DFT results

rev-vdW-DF2 gives KOsOCl4 (space group No. 12) an energy of formation of -1.16 eV per atom.

PET-OMat-S (machine-learned potential) gives BeIn2SiN4 (space group No. 121) (remark: without LO-TO splitting) a top optical phonon of 717 cm⁻¹.

rMS-RPBEl predicts that Ba4Mg3Cd (space group No. 123) has an energy of formation of -0.11 eV per atom.

HSE06+BSE gives GeHF3 (space group No. 173) (at 8 GPa) a binding energy of the lowest direct exciton of 2.206 eV, an energy of the lowest bright exciton of 6.795 eV and a refractive index at 589 nm with excitons of 1.646.

DFT-HSE06 gives TaMoCo (space group I4mm) (remark: doubtful) a shear modulus (Hill average) of 84.16 GPa, a Young's modulus (Hill average) of 223.2 GPa and a Poisson's ratio (Hill average) of 0.326.

rigid-ion Morse (force field) predicts that zinc metasilicate (space group No. 161) has a shear modulus (Hill average) of 74.88 GPa, a Young's modulus (Hill average) of 198.5 GPa, an elastic constant C11 of 406.4 GPa, an elastic constant C12 of 166.6 GPa, an elastic constant C13 of 73.19 GPa and an elastic constant C33 of 309.0 GPa.

DFT-r2SCAN gives Ti4Ir2Co (space group No. 166) a net moment of 0.15 μB per atom.

PBEsol+DMFT gives L12-ordered Fe3Pt a largest lasting moment of a d shell in the paramagnet of 2.270 μB and a largest instantaneous moment of a d shell of 2.641 μB.

PET-OMat-S (machine-learned potential) predicts that FeCuO3 (space group No. 148) has a shear modulus (Hill average) of 75.11 GPa, a Young's modulus (Hill average) of 197.1 GPa, an elastic constant C11 of 283.7 GPa, an elastic constant C12 of 139.9 GPa, an elastic constant C13 of 120.5 GPa and an elastic constant C33 of 250.2 GPa.

DFT-r2SCAN gives B19 WIr (-1.2% uniaxial strain along [001]) a density of states within about 0.2 eV of the Fermi level of 0.569 states/eV per atom, a mean Fermi velocity of 5.823 10⁵ m/s, an energy relative to the unstrained cell of 3.603 meV/atom and a uniaxial stress, positive in tension of -6.631 GPa.

DFT-r2SCAN gives Sc3RuIr2In3 (space group No. 189) an energy of formation of -0.66 eV per atom.

GAM gives SrAg3Ga (space group I4mm) a density of states within about 0.2 eV of the Fermi level of 0.508 states/eV per atom.

DFT-HSE06 gives LaBrClI (space group No. 2) a calculated band gap of 3.99 eV.

DFT (LDA) predicts that Ag2FeCuSb2O8 (space group P-4) has a net moment of 0.32 μB per atom.

DFT (LDA) gives Cr2BiTe6 (space group No. 162) (spins alternating (0001) planes) (remark: doubtful: it includes the strain energy of another functional's geometry) an energy relative to the ferromagnetic start of -41.23 meV per Cr atom.

DFT-HSE06 gives Cd2Zn4STe2Se3 (space group No. 8) (-1% biaxial strain in the (001) plane) a longest distance from S to its first shell of neighbours of 2.553 Å and a strain normal to the (001) plane of 0.725 %.

DFT-PBEsol predicts that Sn3Pb3STe5 (space group No. 8) has an energy of formation of -0.34 eV per atom.

B3LYP gives C4O2Te4 (space group No. 14) a calculated band gap of 2.74 eV.

DFT-HSE06 predicts that Ta5Fe4Cu (space group P4/mmm) has a net moment of 0.50 μB per atom.

DFT-PBEsol predicts that Ag2ZnSnOTe3 (space group No. 8) has a calculated band gap of 0.00 eV.

DFT-PBEsol predicts that Cu5Fe (space group No. 65) has an energy of formation of 0.13 eV per atom.

PET-OMat-S (machine-learned potential) predicts that AgAu5P (space group No. 123) has an energy of formation of 0.05 eV per atom.

DFT-r2SCAN predicts that orthorhombic lanthanum indium oxide (space group No. 62) (+2.4% biaxial strain in the (001) plane) has a hole mass (harmonic mean over directions) of 1.182 m_e, an energy relative to the unstrained cell of 10.62 meV/atom and a mean in-plane stress, positive in tension of 5.117 GPa.

SCAN+rVV10 gives Cu2CoS3 (space group Pmmn) a density of states within about 0.4 eV of the Fermi level of 0.560 states/eV per atom.